DFT results

a-In-Zn-O (cation ratio In:Zn = 1:5), O atom (bonded to 4 Zn at 1.93 to 2.04 Å), quenched structure 5, no defects by r²SCAN with semicore states (remark: such values missed their lab check; a learned potential made the glass; the sign means little, as η is near 1) → ¹⁷O quadrupolar coupling constant C_Q -2.55 MHz
amorphous multicomponent oxide with In, Ga and Zn cations in a mole ratio of 2:3:1, O atom (bonded to 2 In, 1 Ga and 1 Zn at 1.93 to 2.19 Å), quenched structure 3, no defects by r²SCAN with semicore states (remark: such values missed their lab check; a learned potential made the glass) → ¹⁷O quadrupolar coupling constant C_Q -2.63 MHz
amorphous In-Ga-Zn oxide (In:Ga:Zn = 3:2:1), O atom (bonded to 2 In, 1 Ga and 1 Zn; 2.50 Å from the defect) at interstitial H (charge -1; as H on metal; nearest metals Ga at 1.7 Å, Ga at 1.9 Å, Ga at 2.8 Å, Ga at 2.9 Å and In at 3.3 Å) by DFT (r2SCAN) (remark: such values missed their lab check; a learned potential made the glass; usually not the lowest form at this charge) → ¹⁷O quadrupolar coupling constant C_Q -2.06 MHz, η (EFG) 0.86
a-In-Ga-O (cation ratio In:Ga = 1:5), O atom (bonded to 3 Ga at 1.84 to 1.89 Å) (the 3rd highest in coupling of 3 such), quenched structure 6, no defects by r²SCAN with semicore states (remark: such values missed their lab check; a learned potential made the glass) → ¹⁷O quadrupolar coupling constant C_Q 5.31 MHz
amorphous InGaZnO4, O atom (bonded to 2 Ga and 1 Zn; 3.43 Å from the defect) at an O vacancy with one H 2.7 Å away (charge -1; as H on metal; the missing O was bonded to 1 In and 2 Zn; the metals nearest to the vacant site are Zn at 1.2 Å, Zn at 1.8 Å, In at 2.3 Å, Ga at 2.9 Å and Ga at 2.9 Å) by DFT (r2SCAN) (remark: such values missed their lab check; a learned potential made the glass; metals trap two of the electrons, and in HSE06 such forms are almost never as stable as charge +1) → ¹⁷O quadrupolar coupling constant C_Q 5.71 MHz, η (EFG) 0.48
a-Ga-Zn-O (cation ratio Ga:Zn = 2:1), O atom (bonded to 1 Ga and 2 Zn; 3.83 Å from the defect) at an O vacancy (charge +2; the missing O was bonded to 2 Ga and 2 Zn; nearest metals Ga at 2.2 Å, Zn at 2.4 Å, Ga at 2.4 Å, Zn at 2.7 Å and Zn at 2.8 Å) by HSE06 on r²SCAN geometries (remark: such values missed their lab check; a learned potential made the glass) → ¹⁷O quadrupolar coupling constant C_Q 5.52 MHz
amorphous multicomponent oxide with In, Ga and Zn cations in a mole ratio of 3:1:1, O atom (bonded to 1 In, 1 Ga and 2 Zn at 1.88 to 2.35 Å), quenched structure 7, no defects by LAK on r²SCAN geometries (remark: such values missed their lab check; a learned potential made the glass) → ¹⁷O quadrupolar coupling constant C_Q -2.72 MHz
a-In-Ga-O (cation ratio In:Ga = 2:1), O atom (bonded to 2 In and 1 Ga at 1.85 to 2.16 Å), quenched structure 3, no defects by LAK on r²SCAN geometries (remark: such values missed their lab check; a learned potential made the glass) → ¹⁷O quadrupolar coupling constant C_Q 4.62 MHz